{"formula": "gas-phase ion-pair process e⁻ + TeH(NCO) → TeH⁺ + NCO⁻ + e⁻", "xc": "r²SCAN-D4//ωB97X-D3(BJ)", "remark": "not checked against measurements", "minimum energy thermochemically required for the reaction at 0 K [eV]": 8.02}
{"formula": "gas-phase ion-pair formation e⁻ + tBuCl → CH3CCl(CH2)CH3⁺ (rearranged) + H⁻ + e⁻", "case": "parent molecule: tert-butyl chloride", "xc": "PBE0-D3(BJ)//ωB97X-D3(BJ)", "remark": "not checked against measurements", "minimum energy thermochemically required for the reaction at 0 K [eV]": 10.51}
{"formula": "the gas-phase dissociative ionization e⁻ + TiCpH3 → TiH3 + Cp⁺ + 2 e⁻", "xc": "ωB97M-V//ωB97X-D3(BJ)", "remark": "not checked against measurements; unsure, as CCSD(T) disagrees", "minimum energy thermochemically required for the reaction at 0 K [eV]": 12.12}
{"formula": "gas-phase dissociative electron attachment e⁻ + Sn(CH2SiMe3)Cl3 → Sn(CH2SiMe3)Cl2 + Cl⁻", "xc": "B2GP-PLYP-D3(BJ)//ωB97X-D3(BJ)", "remark": "not checked against measurements", "minimum energy thermochemically required for the reaction at 0 K [eV]": 0.20}
{"formula": "gas-phase ion-pair formation e⁻ + Mo(EtCp)2H2 → Mo(EtCp)2H⁺ + H⁻ + e⁻", "xc": "PBE0-D3(BJ)//ωB97X-D3(BJ)", "remark": "not checked against measurements; a ground state's spin is unsure", "minimum energy thermochemically required for the reaction at 0 K [eV]": 7.87}
{"formula": "gas-phase dissociative ionization e⁻ + GeCl2(NMe2)2 → GeCl(NMe2)2 + Cl⁺ + 2 e⁻", "xc": "ωB97M-V//ωB97X-D3(BJ)", "remark": "not checked against measurements", "minimum energy thermochemically required for the reaction at 0 K [eV]": 17.07}
{"formula": "the gas-phase dissociative electron attachment e⁻ + Ni(OH)(acac) → Ni(acac) + OH⁻", "case": "acac: acetylacetonato", "xc": "r²SCAN-D4//ωB97X-D3(BJ)", "remark": "not checked against measurements", "minimum energy thermochemically required for the reaction at 0 K [eV]": 2.08}
{"formula": "the gas-phase dissociative electron attachment e⁻ + SiF2(OEt) → SiF2 + OEt⁻", "xc": "r²SCAN-D4//ωB97X-D3(BJ)", "remark": "not checked against measurements", "minimum energy thermochemically required for the reaction at 0 K [eV]": 1.47}
{"formula": "the gas-phase dissociative electron attachment e⁻ + HN3 → NNN⁻ + H", "case": "parent molecule: hydrazoic acid", "xc": "r²SCAN-D4//ωB97X-D3(BJ)", "remark": "not checked against measurements", "minimum energy thermochemically required for the reaction at 0 K [eV]": 1.12}
{"formula": "gas-phase ion-pair formation e⁻ + TaCl4(acac) → TaCl4⁺ + acac⁻ + e⁻", "case": "acac: acetylacetonato", "xc": "PBE0-D3(BJ)//ωB97X-D3(BJ)", "remark": "not checked against measurements", "minimum energy thermochemically required for the reaction at 0 K [eV]": 8.71}
{"formula": "gas-phase dissociative electron attachment e⁻ + Ru(allyl)I(CO)2 → Ru(allyl)(CO)2 + I⁻", "xc": "B2GP-PLYP-D3(BJ)//ωB97X-D3(BJ)", "remark": "not checked against measurements", "minimum energy thermochemically required for the reaction at 0 K [eV]": -0.62}
{"formula": "gas-phase dissociative electron attachment e⁻ + FeCpH(CO) → FeCp(CO)⁻ + H", "xc": "ωB97M-V//ωB97X-D3(BJ)", "remark": "not checked against measurements; spin-contaminated", "minimum energy thermochemically required for the reaction at 0 K [eV]": 1.74}
{"formula": "gas-phase dissociative electron attachment e⁻ + In(C5Me5)Me → InMe + C5Me5⁻", "xc": "B2GP-PLYP-D3(BJ)//ωB97X-D3(BJ)", "remark": "not checked against measurements", "minimum energy thermochemically required for the reaction at 0 K [eV]": -0.20}
{"formula": "the gas-phase dissociative ionization e⁻ + Ir(SiH3)(CO)4 → Ir(SiH3)(CO)3⁺ + CO + 2 e⁻", "xc": "ωB97M-V//ωB97X-D3(BJ)", "remark": "not checked against measurements; far from the other functionals", "minimum energy thermochemically required for the reaction at 0 K [eV]": 9.34}
{"formula": "the gas-phase dissociative electron attachment e⁻ + GeHFCl → GeHF + Cl⁻", "xc": "r²SCAN-D4//ωB97X-D3(BJ)", "remark": "not checked against measurements", "minimum energy thermochemically required for the reaction at 0 K [eV]": -0.76}
{"formula": "the gas-phase dissociative ionization e⁻ + Ir(MeCp)(C2H4) → Ir(MeCp) + C2H4⁺ + 2 e⁻", "xc": "ωB97M-V//ωB97X-D3(BJ)", "remark": "not checked against measurements", "minimum energy thermochemically required for the reaction at 0 K [eV]": 13.20}
{"formula": "gas-phase dissociative electron attachment e⁻ + Sc(OMe)3 → Sc(OMe)2⁻ + OCH3", "xc": "ωB97M-V//ωB97X-D3(BJ)", "remark": "not checked against measurements", "minimum energy thermochemically required for the reaction at 0 K [eV]": 4.16}
{"formula": "electron-impact fragmentation of IrF₃(OH) gas into the cation IrF₂(OH)⁺ and the atomic anion F⁻", "xc": "PBE0-D3(BJ)//ωB97X-D3(BJ)", "remark": "not checked against measurements", "minimum energy thermochemically required for the reaction at 0 K [eV]": 10.29}
{"formula": "dissociative electron attachment to gas-phase PbI₃ yielding I⁻ and PbI₂", "xc": "ωB97M-V//ωB97X-D3(BJ)", "remark": "not checked against measurements", "minimum energy thermochemically required for the reaction at 0 K [eV]": -2.42}
{"formula": "gas-phase dissociative ionization e⁻ + AlMe2Ph → AlMePh + CH3⁺ + 2 e⁻", "xc": "PBE0-D3(BJ)//ωB97X-D3(BJ)", "remark": "not checked against measurements", "minimum energy thermochemically required for the reaction at 0 K [eV]": 13.42}
{"formula": "gas-phase dissociative electron attachment e⁻ + SiMe(NH2)2 → SiMe(NH2) + NH2⁻", "xc": "r²SCAN-D4//ωB97X-D3(BJ)", "remark": "not checked against measurements", "minimum energy thermochemically required for the reaction at 0 K [eV]": 2.38}
{"formula": "gas-phase ion-pair formation e⁻ + RuCpMe → RuCp⁺ + CH3⁻ + e⁻", "xc": "CCSD(T)//ωB97X-D3(BJ)", "remark": "not checked against measurements; some of this molecule's thresholds have a large triples correction", "minimum energy thermochemically required for the reaction at 0 K [eV]": 8.66}
{"formula": "gas-phase ion-pair formation e⁻ + MoMeF3 → MoMeF2⁺ + F⁻ + e⁻", "xc": "CCSD(T)//ωB97X-D3(BJ)", "remark": "not checked against measurements", "minimum energy thermochemically required for the reaction at 0 K [eV]": 10.19}
{"formula": "the gas-phase ion-pair formation e⁻ + SiCl3(SH) → SiCl2(SH)⁺ + Cl⁻ + e⁻", "xc": "ωB97M-V//ωB97X-D3(BJ)", "remark": "not checked against measurements", "minimum energy thermochemically required for the reaction at 0 K [eV]": 8.40}